Computed values

α-cristobalite SiO2(101) with 4.9 single silanols per nm², etch step (*O)3Si(OH) + H2O(g) + NH3(g) → (*O)2Si(OH)2 + *OH + NH3(g) (H2O breaking the Si-O back bond, with NH3 as the proton's relay), 1.63 nm² cell / r²SCAN+rVV10 / final-state length of the newly formed Si–O bond: 1.60 Å / final-state length of the newly formed O–H bond: 0.97 Å
the gas-phase dissociation isoprene → CH3C(CH2)CHCH + H, parent molecule: 2-methyl-1,3-butadiene / ωB97M-V//ωB97X-D3(BJ) (remark: not checked against measurements) / bond dissociation energy (BDE) at 0 K: 4.72 eV
InGaZnO<sub>4</sub> (amorphous, low density, 4.75 g/cm³), Ga atom (bonded to 4 O at 1.81 to 1.89 Å) (the 4th highest in coupling of 4 such), defect-free, quenched sample 8 / r²SCAN with semicore states (remark: such values missed their lab check; a learned potential made the glass) / ⁷¹Ga NMR quadrupolar coupling parameter C_Q: -15.2 MHz
amorphous In-Ga-Zn oxide (In:Ga:Zn = 4:2:3), O atom (bonded to 1 In, 2 Ga and 1 Zn; 3.55 Å from the defect) at interstitial H (charge -1; as H on metal; nearest metals In at 1.8 Å, In at 2.0 Å, Ga at 2.8 Å, Zn at 3.3 Å and Zn at 3.4 Å) / HSE06 on r²SCAN geometries (remark: such values missed their lab check; a learned potential made the glass; usually not the lowest form at this charge; includes a lasting rearrangement of the glass) / ¹⁷O NMR quadrupolar coupling parameter C_Q: 1.87 MHz
monoclinic HfO2 (P21/c), Mo on Hf's site, net spin 1 μB at charge -3 and 0 μB at charge -4, in a metastable form at charge -3 / DD-r²SCAN (remark: one charge is never the lowest (negative U); such values missed their lab check) / vertical photoionisation energy for electron release from charge state -4: 1.40 eV
gas-phase DEA channel TiCl<sub>3</sub>(NC<sub>4</sub>H<sub>8</sub>) + e⁻ → TiCl<sub>3</sub>⁻ + NC<sub>4</sub>H<sub>8</sub>, ligand: pyrrolidino / B2GP-PLYP-D3(BJ)//ωB97X-D3(BJ) (remark: not checked against measurements) / 0 K thermochemical limit for the reaction: 1.43 eV
amorphous In-Ga-Zn-O (In:Ga:Zn = 3:1:2), In atom (neighbours O at 2.09, 2.09, 2.15, 2.19 and 2.26 Å; nearest metal Zn at 2.96 Å; 4.9 Å from the defect) at an O vacancy (charge +1; the missing O was bonded to 2 In, 1 Ga and 1 Zn; nearest metals Ga at 1.8 Å, In at 2.2 Å, In at 2.6 Å, Zn at 2.7 Å and Ga at 3.7 Å) / HSE06 on r²SCAN geometries (remark: a learned potential made the glass; it may ionize in a larger cell; this form is never the stable one in HSE06) / spin-up minus spin-down s-electron count in the atomic PAW sphere: 0.002 electrons / α minus β p-electron population in the atom's PAW sphere: 0.001 electrons / d-orbital spin population in the atom's PAW sphere: 0.000 electrons
α-PbO<sub>2</sub>-type TiO<sub>2</sub> with 2 Nd substituted for Ti and 1 O vacancy per 16 formula units, lowest arrangement found, stress-free, space group P1 / HSE06 on r²SCAN+rVV10 geometries (remark: not checked against measurements; the α-PbO2-type cell is partly reconstructed; the α-PbO2-type cell's phonons weren't tested; 4f levels left out) / calculated E<sub>g</sub>: 4.11 eV
Pca2₁ Hf<sub>0.5</sub>Zr<sub>0.5</sub>O<sub>2</sub> with 6.25% Ti on the cation sites, (111) film at -1% biaxial strain, one quasi-random Hf15Zr15Ti2O64 cell, uniform polarization reversal through the tetragonal structure / DFT-PBEsol (remark: the same calculation in r2SCAN+rVV10 missed its lab check; real films switch at far lower fields) / theoretical intrinsic coercivity from the steepest slope of the polarization-reversal path, forward: 13.1 MV/cm / homogeneous-switching coercive field from the path's steepest slope, backward: 12.3 MV/cm
first intermediate in the aqueous cleavage of the Si-O bond of Si(OSiH3)2F-OSiH3 (a cluster model of SiO2) by water (helped by H2SO4), 3 further explicit waters, etchant at 1 mol/L, its parts already together, associative path; at this point: adduct / ωB97M-V/SMD//B3LYP-D4 / WBI(Si–O_leaving): 0.71 / IAO atomic charge at the Si centre: 1.91 e / IAO charge on the leaving O: -1.01 e
TiO<sub>2</sub>:Sn (rutile, 1 Sn_Ti in 8 f.u.), stress-free, space group C2/m, the ideal rutile cell's axes a ≤ b / PBEsol on r²SCAN+rVV10 geometries (remark: this method missed its lab check) / optical dielectric constant along the a axis: 6.81 / high-frequency dielectric constant along b: 6.81 / ε<sub>∞</sub> (E ∥ c): 8.07
F dopant at the O site of amorphous Ga-Zn-O with cation ratio Ga:Zn = 5:1, at an O site originally bonded to Ga at 1.90 Å, Ga at 1.92 Å, Zn at 2.01 Å, Zn at 2.12 Å, Fermi level at the conduction band minimum, against ½F2 and ½O2 / DD-PBE0 (remark: a learned potential made the glass; not checked against measurements; one site in one model) / formation energy at charge +1: 0.68 eV / formation energy at charge -1: -0.10 eV
otherwise H-covered 4H-SiC(11-20), band of the Si-H stretch of SiH bonded to three C (mixed with the Si-H stretch of SiH3 bonded to C; the lower in wavenumber of 2 such; 2 modes per cell) at the reacting site after the step SiH4(g) → SiH3* + H* (at two bonded surface atoms (bare Si and bare C)), 1.1 nm² cell / rev-vdW-DF2 (remark: not checked against measurements; the product may have lower forms) / per-cell infrared absorption intensity for light polarized normal to the surface: 5.4 km/mol
layer-doped t-HfO<sub>2</sub> (P42/nmc, Al cation fraction 12.5%, adjacent cation planes parallel to the polar phase's ac plane filled in succession, charge compensated by vacancies on 3.12% of the O sublattice), stress-free, Hf28Al4O62 cell / r²SCAN+rVV10 / mean atomic charge of Al from Bader analysis: 2.59 e / mean atomic charge of Hf from Bader analysis: 2.73 e / mean atomic charge of O from Bader analysis: -1.40 e
isolated Be⁰–Ti⁰ atom pair, lowest electronic state found, the interaction energy over the bare nuclei's repulsion / scalar-relativistic r²SCAN (remark: not checked against measurements) / interatomic screening function at 0.3 Å separation: 0.208 / interatomic screening function at 0.35 Å separation: 0.167 / interatomic screening function at 0.4 Å separation: 0.136 / interatomic screening function at 0.45 Å separation: 0.113 / interatomic screening function at 0.5 Å separation: 0.0951
bare Cu(111) surface, reaction Ti(NMe2)4 → Ti(NMe2)3* + NMe2* (Ti(NMe2)4 = tetrakis(dimethylamido)titanium), 0.88 nm² cell, gas at 10 Pa / transition-state theory on rev-vdW-DF2//r²SCAN+rVV10 (remark: this method missed its lab check on sticking probabilities; crowded by its periodic images) / log10 of the rate constant from the adsorbed state in s⁻¹ at 250 °C: 5.7
(110)-oriented silicon terminated with one hydrogen per topmost surface atom, reaction aniline → NHPh* + H* (by N-H scission, opening one of the surface's Si-Si bonds), 1.25 nm² cell, gas at 10 Pa / transition-state theory on r²SCAN+rVV10 (remark: this method missed its lab check on sticking probabilities) / Arrhenius activation energy of the surface reaction starting from the adsorbed state at 250 °C: 1.46 eV / log₁₀ of the Arrhenius prefactor for the surface reaction starting from the adsorbed state, in s⁻¹, at 250 °C: 11.5 / log10 of the rate constant from the adsorbed state in s⁻¹ at 250 °C: -2.6 / lg(k<sub>rev</sub>/s⁻¹), T = 250 °C: 1.4 / log10 of the gross forward rate per site in s⁻¹ at 250 °C, not corrected for the reverse reaction: -11.1
1L CuInP<sub>2</sub>S<sub>6</sub> (CuInP<sub>2</sub>S<sub>6</sub> structure type), at +1% biaxial strain, in a form with no polar shift, on the polar form's lattice / DFT-PBEsol (remark: not checked against measurements) / total energy minus that of the polar form: 256.69 meV per 10-atom cell
the reaction Ti(C6H6)* → Ti* + C6H6* on Si-terminated C49-TiSi2(021) (axes a < c < b) / optB88-vdW//rev-vdW-DF2 (remark: the same calculation in rev-vdW-DF2 missed its lab check; only an estimate, as no saddle converged) / activation energy (E<sub>a</sub>) relative to the adsorbed reactant state: 2.03 eV
ZrSb<sub>2</sub> (Pnnm, No. 58), r2SCAN structure, axes c < a < b / LAK + Boltzmann transport with a constant relaxation time (remark: the same calculation in r2SCAN missed its lab check on Hall coefficients for a constant mean free path; the mean Hall coefficient's sign depends on the scattering that is assumed; so anisotropic that a polycrystal's value can lie far from the mean) / ordinary Hall coefficient for B ∥ a and ω<sub>cτ</sub> ≪ 1 at 295 K (R<sub>H</sub> < 0 for electrons): -18.5 ×10⁻¹⁰ m³/C / ordinary R<sub>H</sub> (B ∥ b, B → 0, 295 K): -6.94 ×10⁻¹⁰ m³/C / 295 K low-field ordinary Hall coefficient (B along c, electrons negative, holes positive): -57.3 ×10⁻¹⁰ m³/C / directionally averaged low-field Hall coefficient R<sub>0</sub> at T = 295 K: -27.6 ×10⁻¹⁰ m³/C
Ni<sub>3</sub>Al (Pm-3m, No. 221), C<sub>i</sub> diffusion, under 1 bar each of CH4 and H2, as if the solution stayed dilute and no compound formed / PBEsol + harmonic transition-state theory on rescaled r²SCAN geometries and vibrations (remark: not checked against measurements; run without spin, though r2SCAN would give the crystal moments; beyond the dilute limit, so only a formal value) / log10 permeability in atoms/(m·s) at 100 °C: -16.7 / log10 permeability in atoms/(m·s) at 400 °C: 3.3 / log10 permeability in atoms/(m·s) at 800 °C: 12.8
Ga vacancy near the interface of Al2O3 on GaN(0001), 3.4 Å into the GaN from interface 1, the Ga face, (0001), of GaN against Al2O3, at a site bonded to 4 N / hybrid DFT (HSE06) (remark: one site in one model; the defect moves or rebonds away from this site) / net spin magnetic moment in charge state +1: 0.00 μB / shortest N-N distance across the vacancy in charge state +1: 1.55 Å
a-SiCN:H (39 at.% H, Si<sub>36</sub>N<sub>22</sub>C<sub>28</sub>H<sub>54</sub>), reaction Si-C + H2 → Si-H + H-C of one molecule with one Si-C bond, at one 1.95 Å bond picked for a low transition state, with the attacked Si bonded to 2 N and 2 C, and the leaving C to 1 H and 3 Si at angles of 85°, 108° and 122° to the bond, with the molecule beside it, before it reacts / r²SCAN+rVV10 (remark: the glass is a bond-switching model) / leaving-group distance d(Si–C_lg) at the attacked Si: 1.95 Å / Si–H distance (attacked atom to the molecule's attacking atom): 3.91 Å / H(attacking)–H(transferred) distance: 0.75 Å / separation between the departing carbon and the hydrogen being transferred: 3.66 Å
gas-phase ion-pair formation e⁻ + Fe(OH)(Me-amd) → Fe(Me-amd)⁺ + OH⁻ + e⁻, Me-amd: N,N'-dimethylacetamidinato / PBE0-D3(BJ)//ωB97X-D3(BJ) (remark: not checked against measurements) / 0 K thermochemical limit for the reaction: 8.86 eV